Simulation summary

RuCl₂(CO)₃* + AlCl₃* → RuCl(CO)₃* + AlCl₄* step on the (110) surface of RuAl with mixed Al/Ru termination / harmonic transition-state theory on r²SCAN+rVV10//rev-vdW-DF2 (remark: the same calculation in rev-vdW-DF2 missed its lab check on barriers; a much lower path may exist; the slab's lower magnetic state isn't used) / common logarithm of the rate constant of the forward reaction in s⁻¹ per site, at 200 °C and unit coverages -8.7 / common logarithm of the rate constant of the forward reaction in s⁻¹ per site, at 300 °C and unit coverages -5.0 / common logarithm of the rate constant of the forward reaction in s⁻¹ per site, at 400 °C and unit coverages -2.4 / base-10 logarithm of the per-site reverse rate constant in s⁻¹ at 300 °C and unit coverages -6.0
elementary step AlH(CH₃)₂* → AlH(CH₃)* + CH₃* on RhAl(110) (Al/Rh termination) precovered with 3.0 PF₃ per nm², 1.01 nm² cell / rev-vdW-DF2 (remark: this method puts whole depositions too far uphill; a bond is so stretched that an adsorbate may be little more than its pieces) / reaction energy with each species adsorbed separately -0.40 eV
Si (space group Fd-3m), Ta on Si's site at the 30° Shockley partial, Burgers vector 1/6⟨112⟩, line along ⟨110⟩, glide plane (111), core structure: glide set, with its core atoms paired along the line, one defect per 15.4 Å of line / DFT-r2SCAN (remark: this method missed its lab check) / binding energy to the dislocation (positive = attractive) for a mid-gap Fermi level, charge state +1 at the core and 0 in the bulk 1.22 eV / E_b to the dislocation (q = +1, E_b > 0 attractive) 1.45 eV / E_b to the dislocation (q = 0, E_b > 0 attractive) 1.21 eV
adsorbate-free β-Si₃N₄(0001), surface N atom (bonded to 2 Si, and to C of the adsorbate; 0.3 Å below the adsorbate-free surface's top heavy atom) beside intact adsorbed hexafluorobutadiene, coverage 0.67 per nm² / r²SCAN+rVV10 (remark: the surface is metastable, as it has a lower form; at best metastable, as a reacted form is lower) / shortest N–Si bond 1.70 Å / largest bonded N–Si distance 1.78 Å / substrate–adsorbate bond distance d(N–C) 1.43 Å
Au_W substitutional defect in amorphous Ru₄₆W₂₈N₂₆, mean over sites / DFT-r2SCAN (remark: not checked against measurements; a learned potential made the glass; only 1 site gave a value; sites were chosen for an easy hop of the host's atom) / energy gained on bringing a W vacancy from far away to a neighbouring site -0.80 eV / E_a(vacancy hop) − E_a(W self-hop), from barrier difference minus vacancy binding 0.77 eV
reaction Rh(acac)(cod)* → Rh(cyclo[CCH2CH2CHCHCH2CH2CH])(acac)* + H* on Rh(211) precovered with 4.5 Si per nm², 1.78 nm² cell, acac: acetylacetonate, cod: 1,5-cyclooctadiene / harmonic transition-state theory on RPBE//rev-vdW-DF2 (remark: may be too fast, as any rise to the separated fragments isn't counted) / log10 of the forward rate constant in s⁻¹ at 200 °C 3.0 / log10 of the forward rate constant in s⁻¹ at 300 °C 4.8 / log10 of the forward rate constant in s⁻¹ at 400 °C 6.1 / log10 of the probability of reaction per surface impingement from the gas at 300 °C -13.8
monoclinic hafnium(IV) oxide (space group No. 14), bromine on the oxygen site (Br_O), charge -1, on the O site with 3 Hf at 2.04 to 2.14 Å, atom: Br with 4 Hf at 2.49 to 3.09 Å and 10 O at 2.60 to 3.20 Å, part of the defect / DFT-r2SCAN / net Bader charge on Br in the ground state -0.59 e
interstitial H near the interface of Al2O3 on Si(001), 6.3 Å into the amorphous Al2O3 from interface 1, the upper (001) face of Si against Al2O3, bonded to 1 O at charge +1, bonded to 2 Al at charge -1 / DFT-HSE06 (remark: one site in one model; one charge is only metastable; includes a wider rearrangement of the stack; not converged with the cell's size; its depth differs with its charge; this method missed its lab check) / E(+1/-1) − E_V, with E_V of Si 1.17 eV / energy from the +1/-1 defect level up to the conduction band minimum of silicon -0.04 eV / E_t − E_v (+1/-1), a-Al₂O₃ 3.86 eV / (+1/-1) charge transition level below the CBM of amorphous Al₂O₃ 1.58 eV